Computed values

| Formula | Symmetry | Case | Functional | Remark | Energy of the overall reaction per atom removed [eV] |
|---|---|---|---|---|---|
| am-Al$_2$O$_3$ with 7.2 F per nm² of surface | - | reaction Al* + 3 F* + 2 PMe3(g) → Al vacancy + AlF3(PMe3)2(g) at a top Al atom (originally bonded to 2 O and 2 F), 1.11 nm^2 surface supercell | r²SCAN+rVV10 | not checked against measurements; one patch of a glass that a learned potential made; the surface is metastable, as it has a lower form | 0.99 |
| chlorinated monoclinic HfO2(-111), with 9.2 Cl per nm² | - | reaction Hf* + 4 Cl* + HBr(g) → Hf vacancy + HfCl3Br(g) + HCl(g) at a top Hf atom (originally bonded to 4 O and 3 Cl), 1.31 nm² cell | RPBE//r²SCAN+rVV10 | r2SCAN+rVV10 missed its lab check on which materials etch; includes the strain of a crowded layer; may include a rearrangement of the surface | -2.43 |
| bulk AlF3 | R-3c | etch reaction AlF3(s) + CH3SH(g) → AlF2(SCH3)(g) + HF(g) | r²SCAN+rVV10 | - | 4.15 |
| pristine wurtzite ZnO(10$\bar{1}$0) | - | reaction Zn* + 2 HCl(g) + N2H4(g) → Zn vacancy holding 2 H + ZnCl2(N2H4)(g) at a top Zn atom (originally bonded to 3 O), 1.34 nm^2 surface supercell | ωB97M-V//r²SCAN+rVV10 | not checked against measurements | -2.24 |
| HfF4(100) with one added HfF4 unit | - | reaction Hf* + 4 F* + 4 CH4(g) → Hf(CH3)4(g) + 4 HF(g) at the added Hf atom (originally bonded to 6 F), 1.52 nm² cell | rev-vdW-DF2//r²SCAN+rVV10 | r2SCAN+rVV10 missed its lab check on which materials etch | 11.00 |
| amorphous HfF4 | - | reaction Hf* + 4 F* + 2 Hhfac(g) → Hf vacancy + HfF2(hfac)2(g) + 2 HF(g) at a top Hf atom (originally bonded to 6 F), 1.39 nm² cell | rev-vdW-DF2//r²SCAN+rVV10 | r2SCAN+rVV10 missed its lab check on which materials etch; one site of one small amorphous model | 1.93 |
| NiCl$_2$ bulk | R-3m | etch reaction NiCl2(s) + 2 CH4(g) → Ni(CH3)2(g) + 2 HCl(g) | r²SCAN+rVV10 | another spin state is close in energy | 6.26 |
| ZrF$_4$ (β polymorph), (100) surface | - | reaction Zr* + 4 F* + 2 Hdmae(g) → Zr vacancy + ZrF2(dmae)2(g) + 2 HF(g) (dmae = 2-dimethylaminoethoxide) at a top Zr atom (originally bonded to 6 F), 1.54 nm^2 surface supercell | HSE06-D3(BJ)//r²SCAN+rVV10 | r2SCAN+rVV10 missed its lab check on which materials etch | 2.89 |
| fluorinated ($\bar{1}$11) facet of m-ZrO$_2$ carrying 18.0 F per square nanometre | - | reaction Zr* + 4 F* + 3 HBr(g) → Zr vacancy + ZrFBr3(g) + 3 HF(g) at a top Zr atom (originally bonded to already come out onto the surface, 6.4 Å from its site, and has 6 F), on a reconstructed surface, cell area 1.33 nm² | RPBE//r²SCAN+rVV10 | r2SCAN+rVV10 missed its lab check on which materials etch; the surface has many rebuilt forms, and lower ones may exist; the surface is metastable, as it has a lower form | 1.60 |
| LaF3(0001) | - | reaction La* + 3 F* + 2 Ga(NMe2)3(g) → La vacancy + LaF(NMe2)2(g) + 2 GaF(NMe2)2(g) at a top La atom (originally bonded to 9 F), 1.33 nm² cell | rev-vdW-DF2//r²SCAN+rVV10 | r2SCAN+rVV10 missed its lab check on which materials etch | 6.89 |
| InF$_3$ surface with (01$\bar{1}$2) orientation | - | reaction In* + 3 F* + 3 HI(g) → In vacancy + InI3(g) + 3 HF(g) at a top In atom (originally bonded to 6 F), 1.17 nm^2 surface supercell | r²SCAN+rVV10 | this method missed its lab check on which materials etch | 2.19 |
| surface-fluorinated β-Ga$_2$O$_3$(010), 11.6 F nm⁻² | - | reaction Ga* + 3 F* + CH3COOH(g) → Ga vacancy + GaF2(CH3COO)(g) + HF(g) at a top Ga atom (originally bonded to 3 F and 2 O), 1.37 nm^2 surface supercell | HSE06-D3(BJ)//r²SCAN+rVV10 | r2SCAN+rVV10 missed its lab check on which materials etch; the surface is metastable, as it has a lower form | 3.80 |
| In$_2$O$_3$ bulk | Ia-3 | etch reaction 1/2 In2O3(s) + 3 iPrOH(g) → In(OiPr)3(g) + 1.5 H2O(g) | HSE06-D3(BJ)//r²SCAN+rVV10 | only r2SCAN+rVV10 has a lab check's verdict | 2.55 |
| LiF surface with (100) orientation | - | reaction Li* + F* + Ga(NMe2)3(g) → Li vacancy + Li(NMe2)(g) + GaF(NMe2)2(g) at a top Li atom (originally bonded to 5 F), 1.18 nm^2 surface supercell | rev-vdW-DF2//r²SCAN+rVV10 | r2SCAN+rVV10 missed its lab check on which materials etch | 4.77 |
| GaF$_3$(01$\bar{1}$2) plus one GaF$_3$ unit | - | reaction Ga* + 3 F* + Hhfac(g) → GaF2(hfac)(g) + HF(g) at the added Ga atom (originally bonded to 6 F), 2.01 nm^2 surface supercell | r²SCAN+rVV10 | this method missed its lab check on which materials etch | 2.14 |
| MgCl$_2$ surface with (10$\bar{1}$4) orientation | - | reaction Mg* + 2 Cl* + en(g) → Mg vacancy + MgCl2(en)(g) (en = ethylenediamine) at a top Mg atom (originally bonded to 5 Cl), 1.56 nm^2 surface supercell | ωB97M-V//r²SCAN+rVV10 | not checked against measurements | 1.13 |